1. Ruddlesden–Popper Sr3Ti2O7 (space group I4/mmm), W substituting for Sr (12-fold site), 1 in 12: DFT-r2SCAN lattice constant a 3.884 Å, lattice constant c 20.47 Å, mean distance from the doped site to its 12 nearest neighbours 2.691 Å, change in volume per atom -0.303 %
2. intermetallic LaScAl4 (space group F-43m), Zr at the La position (ZrLa), 12.5% Zr: DFT-PBEsol (remark: doubtful: the k-mesh, or the interpolation on it, may be too coarse) density of states within about 0.4 eV of the Fermi level 0.581 states/eV per atom
3. intermetallic Co3PtNi3 (space group P63/m): r²SCAN+rVV10 density of states within about 0.4 eV of the Fermi level 0.909 states/eV per atom, spin polarisation near the Fermi level -67.93 %, largest spin moment on one atom 2.031 μB
4. MoSi3C4 (space group Cm): DFT-PBEsol lowest optical phonon at the zone centre (negative if imaginary) 144.4 cm⁻¹
5. manganese cobalt aluminum silicide Mn2Co4AlSi (space group C2/m): DFT-PBEsol lattice constant a 6.848 Å, lattice constant b 3.954 Å, lattice constant c 6.848 Å, density 7.612 g/cm³, mean distance to the nearest neighbour 2.390 Å, mean distance from Si to its 8 nearest neighbours 2.396 Å
6. intermetallic MgSc2Hf (space group P4/mmm), (110) surface plane, 9.0 Å film: DFT-PBEsol calculated band gap 0.0 eV
7. Ti2CAs (space group R-3m): r²SCAN+SOC density of states within about 0.2 eV of the Fermi level 0.586 states/eV per atom, mean Fermi velocity 3.563 10⁵ m/s
8. ordered PtS1.6Se0.4 (space group P-3m1), Cl at the S position (ClS) (site 1 of 4), 1 in 24: r²SCAN+D3(BJ) lattice constant a 3.588 Å, lattice constant c 25.78 Å, mean distance from the doped site to its 3 nearest neighbours 2.561 Å, change in volume per atom 0.600 %